Simulation summary

Crystal; Symmetry; System; Method; Result
Li2UTe3; C2/m, #12; -; r²SCAN; largest spin moment on one atom 2.245 μB
YTiIr2Al (100); I-4m2, #119; t_film = 4.0 Å; HSE06; work function 3.8 eV
Ba2Pd4SnSb3; C222, #21; nickel replacing palladium (Ni_Pd) (site 2 of 3), site fraction 1/12; HSE06; substitution energy 0.9 eV
Zr2Pd9Ge; P4/mmm, #123; scandium replacing zirconium (Sc_Zr), site fraction 1/4; r²SCAN+rVV10+SOC; substitution energy -0.4 eV